At the PBEsol on rescaled r2SCAN geometries level, cleavage along a (100) plane doped with Ca at Cu sites in cubic copper [Fm-3m, #225] (Ca coverage 3.92 atoms nm⁻² or 1 per 4 primitive 1×1 cells, no net cell charge, cleavage through a 1.79 Å interlayer gap) (remark: not checked against measurements) shows a change in unrelaxed cleavage energy per Ca atom with respect to the pristine crystal of -1.07 eV, a maximum traction under rigid separation (estimated at the r2SCAN peak-traction opening) of 19.0 GPa and a relative change in maximum cleavage stress with respect to the pristine crystal, estimated at the separation where the r²SCAN traction peaks of -23.8 %.